r²SCAN gives La2Cu6P5 [I4/mmm] an elastic constant C$_{11}$ of 207 GPa, an elastic constant C$_{12}$ of 46.5 GPa, an elastic constant C$_{13}$ of 83.5 GPa, an elastic constant C$_{33}$ of 124 GPa, an elastic constant C$_{44}$ of 36.4 GPa and an elastic constant C$_{66}$ of 45.8 GPa.
r²SCAN predicts that Nb$_{2}$HfB$_{4}$ [Immm] has an elastic constant C$_{44}$ of 240 GPa, an elastic constant C$_{55}$ of 216 GPa and an elastic constant C$_{66}$ of 263 GPa.
r²SCAN predicts that SrSnO$_{3}$ (strontium tin oxide) [C2/m] has an elastic constant C$_{44}$ of 71.1 GPa, an elastic constant C$_{55}$ of 55.4 GPa, an elastic constant C$_{66}$ of 18.2 GPa, an elastic constant C$_{15}$ of -37.3 GPa, an elastic constant C$_{25}$ of 19.7 GPa and an elastic constant C$_{35}$ of 10.7 GPa.
r²SCAN gives CdMgO$_{2}$ [I-42d] an elastic constant C$_{11}$ of 142 GPa, an elastic constant C$_{12}$ of 107 GPa, an elastic constant C$_{13}$ of 105 GPa, an elastic constant C$_{33}$ of 124 GPa, an elastic constant C$_{44}$ of 54.3 GPa and an elastic constant C$_{66}$ of 50.4 GPa.
r²SCAN predicts that GdPd2Ge2 [I4/mmm, no. 139] has an elastic constant C$_{11}$ of 175 GPa, an elastic constant C$_{12}$ of 69.7 GPa, an elastic constant C$_{13}$ of 107 GPa, an elastic constant C$_{33}$ of 188 GPa, an elastic constant C$_{44}$ of 49.0 GPa and an elastic constant C$_{66}$ of 29.0 GPa.
r²SCAN gives Rb2Zr(IO3)6 [R-3] an elastic constant C$_{15}$ of 7.0 GPa.
r²SCAN+rVV10 predicts that Am$_{2}$OCl$_{8}$ [Immm] has an elastic constant C$_{11}$ of 96.0 GPa, an elastic constant C$_{12}$ of 9.6 GPa, an elastic constant C$_{13}$ of 3.1 GPa, an elastic constant C$_{22}$ of 12.9 GPa, an elastic constant C$_{23}$ of 8.3 GPa and an elastic constant C$_{33}$ of 10.4 GPa.
r²SCAN predicts that Ag$_{2}$Pd$_{3}$Y$_{2}$ [C2/m] has an elastic constant C$_{46}$ of -0.1 GPa.
r²SCAN predicts that SnAg$_{3}$ [Cmcm] has an elastic constant C$_{11}$ of 122 GPa, an elastic constant C$_{12}$ of 71.4 GPa, an elastic constant C$_{13}$ of 73.5 GPa, an elastic constant C$_{22}$ of 119 GPa, an elastic constant C$_{23}$ of 71.6 GPa and an elastic constant C$_{33}$ of 129 GPa.
r²SCAN gives Ga$_{3}$CuBa [I4mm] an elastic constant C$_{11}$ of 107 GPa, an elastic constant C$_{12}$ of 21.6 GPa, an elastic constant C$_{13}$ of 45.4 GPa, an elastic constant C$_{33}$ of 85.6 GPa, an elastic constant C$_{44}$ of 48.0 GPa and an elastic constant C$_{66}$ of 29.5 GPa.
r²SCAN gives Cs2Sb2OF10 [P2/c] (remark: elastically unstable) an elastic constant C$_{11}$ of 32.6 GPa, an elastic constant C$_{12}$ of 8.2 GPa, an elastic constant C$_{13}$ of 11.0 GPa, an elastic constant C$_{22}$ of 21.8 GPa, an elastic constant C$_{23}$ of 13.0 GPa and an elastic constant C$_{33}$ of 28.6 GPa.
r²SCAN predicts that Ga$_{2}$CoZr$_{2}$ [C2/m] has an elastic constant C$_{46}$ of 8.3 GPa.
r²SCAN predicts that Ta$_{4}$Zr [I4/m] has an elastic constant C$_{16}$ of 5.5 GPa.
r²SCAN predicts that Zn$_{4}$BaGe$_{3}$ [P4/mmm] has an elastic constant C$_{11}$ of 105 GPa, an elastic constant C$_{12}$ of 42.2 GPa, an elastic constant C$_{13}$ of 45.5 GPa, an elastic constant C$_{33}$ of 106 GPa, an elastic constant C$_{44}$ of 48.6 GPa and an elastic constant C$_{66}$ of 37.4 GPa.
r²SCAN predicts that Ga$_{11}$ZnCo$_{4}$ [P2/m] has an elastic constant C$_{44}$ of 82.2 GPa, an elastic constant C$_{55}$ of 62.2 GPa, an elastic constant C$_{66}$ of 79.5 GPa, an elastic constant C$_{15}$ of 2.3 GPa, an elastic constant C$_{25}$ of -2.4 GPa and an elastic constant C$_{35}$ of 8.3 GPa.
r²SCAN predicts that Sr2Mg6Si3 [P-62m] has an elastic constant C$_{11}$ of 88.9 GPa, an elastic constant C$_{12}$ of 29.2 GPa, an elastic constant C$_{13}$ of 17.4 GPa, an elastic constant C$_{33}$ of 102 GPa and an elastic constant C$_{44}$ of 28.8 GPa.
r²SCAN gives Cr3Pd7 [C2/m] an elastic constant C$_{44}$ of 85.5 GPa, an elastic constant C$_{55}$ of 44.3 GPa, an elastic constant C$_{66}$ of 81.7 GPa, an elastic constant C$_{15}$ of 17.1 GPa, an elastic constant C$_{25}$ of 6.9 GPa and an elastic constant C$_{35}$ of -21.8 GPa.
r²SCAN gives Zn (zinc metal) [P6$_{3}$/mmc] an elastic constant C$_{11}$ of 212 GPa, an elastic constant C$_{12}$ of 54.9 GPa, an elastic constant C$_{13}$ of 55.1 GPa, an elastic constant C$_{33}$ of 50.0 GPa and an elastic constant C$_{44}$ of 31.6 GPa.
r²SCAN predicts that TiRhPdIn [F-43m] (remark: elastically unstable) has an elastic constant C$_{11}$ of 170 GPa, an elastic constant C$_{12}$ of 176 GPa and an elastic constant C$_{44}$ of 53.8 GPa.
r²SCAN predicts that ZrCr2 [Cmcm] has an elastic constant C$_{44}$ of 46.5 GPa, an elastic constant C$_{55}$ of 52.4 GPa and an elastic constant C$_{66}$ of 39.6 GPa.
r²SCAN gives YMg4Zn [Pmma] an elastic constant C$_{44}$ of 37.6 GPa, an elastic constant C$_{55}$ of 27.4 GPa and an elastic constant C$_{66}$ of 56.9 GPa.
r²SCAN+rVV10 predicts that C$_{6}$H$_{10}$MnN$_{8}$O [P-1] has an elastic constant C$_{24}$ of -1.9 GPa, an elastic constant C$_{25}$ of 2.4 GPa, an elastic constant C$_{26}$ of -5.8 GPa, an elastic constant C$_{34}$ of -5.0 GPa, an elastic constant C$_{35}$ of -4.4 GPa and an elastic constant C$_{36}$ of -1.9 GPa.
r²SCAN predicts that Ta5NbC4 [C2/m] has an elastic constant C$_{11}$ of 521 GPa, an elastic constant C$_{12}$ of 136 GPa, an elastic constant C$_{13}$ of 165 GPa, an elastic constant C$_{22}$ of 529 GPa, an elastic constant C$_{23}$ of 173 GPa and an elastic constant C$_{33}$ of 461 GPa.
r²SCAN predicts that Sn$_{2}$Sc$_{2}$La$_{2}$O [I4/mmm] has an elastic constant C$_{11}$ of 129 GPa, an elastic constant C$_{12}$ of 63.6 GPa, an elastic constant C$_{13}$ of 45.6 GPa, an elastic constant C$_{33}$ of 115 GPa, an elastic constant C$_{44}$ of 39.5 GPa and an elastic constant C$_{66}$ of 86.3 GPa.
r²SCAN gives CuSr$_{2}$O$_{2}$Se [P4/mmm] an elastic constant C$_{11}$ of 192 GPa, an elastic constant C$_{12}$ of 64.8 GPa, an elastic constant C$_{13}$ of 29.8 GPa, an elastic constant C$_{33}$ of 120 GPa, an elastic constant C$_{44}$ of 26.5 GPa and an elastic constant C$_{66}$ of 65.5 GPa.
r²SCAN gives NiZr$_{2}$Sc [P4mm] an elastic constant C$_{11}$ of 170 GPa, an elastic constant C$_{12}$ of 51.9 GPa, an elastic constant C$_{13}$ of 74.3 GPa, an elastic constant C$_{33}$ of 87.9 GPa, an elastic constant C$_{44}$ of 49.9 GPa and an elastic constant C$_{66}$ of 28.9 GPa.
r²SCAN predicts that CuYC [C2/m] has an elastic constant C$_{46}$ of 20.9 GPa.
r²SCAN gives Al$_{2}$Ga$_{7}$Y$_{3}$ [Cmmm] an elastic constant C$_{11}$ of 146 GPa, an elastic constant C$_{12}$ of 55.8 GPa, an elastic constant C$_{13}$ of 37.2 GPa, an elastic constant C$_{22}$ of 136 GPa, an elastic constant C$_{23}$ of 55.4 GPa and an elastic constant C$_{33}$ of 118 GPa.
r²SCAN gives PtSO4 [P42/m] an elastic constant C$_{16}$ of 7.4 GPa.
r²SCAN+rVV10 predicts that CrGeS$_{3}$ [R-3] has an elastic constant C$_{11}$ of 153 GPa, an elastic constant C$_{12}$ of 36.7 GPa, an elastic constant C$_{13}$ of 13.6 GPa, an elastic constant C$_{33}$ of 39.3 GPa, an elastic constant C$_{44}$ of 10.0 GPa and an elastic constant C$_{14}$ of 0.0 GPa.
r²SCAN gives NiTiC [P-62m] an elastic constant C$_{11}$ of 449 GPa, an elastic constant C$_{12}$ of 185 GPa, an elastic constant C$_{13}$ of 186 GPa, an elastic constant C$_{33}$ of 435 GPa and an elastic constant C$_{44}$ of 156 GPa.
r²SCAN predicts that Al$_{2}$Pd$_{8}$Fe [C2/m] has an elastic constant C$_{46}$ of 15.2 GPa.